{"formula": "gaseous SiCpMe3", "case": "name: (cyclopentadienyl)trimethylsilane", "xc": "G0W0@ωB97X-D3(BJ)//ωB97X-D3(BJ)", "remark": "not checked against measurements", "binding energy of occupied level 15, counted from the highest, with levels of like energy grouped [eV]": 21.9, "binding energy of occupied level 16, counted from the highest, with levels of like energy grouped [eV]": 22.0, "binding energy of occupied level 17, counted from the highest, with levels of like energy grouped [eV]": 22.3, "binding energy of occupied level 18, counted from the highest, with levels of like energy grouped [eV]": 23.0, "binding energy of occupied level 19, counted from the highest, with levels of like energy grouped [eV]": 26.3}